First-principles data

crystal & system & theory & remark & Bader effective charge of aluminum in the ground state [e] & Bader charge of Al with the core hole (hole charge included) [e] & spread of initial-state Al 2p3/2 binding-energy shifts over like sites (maximum minus minimum) [eV] \\
\hline
pristine AlN (101̄0) facet & surface Al atom (bonded to 3 N, and to F of the adsorbate; 0.2 Å below the adsorbate-free surface's top heavy atom; one of 2 alike) beside intact adsorbed hexafluoroacetylacetone (enol), adsorbed at a surface density of 1.08 × 10¹⁴ per cm² & r²SCAN on r²SCAN+rVV10 geometries & at best metastable, as a reacted form is lower & 2.40 & 2.69 & 0.06 \\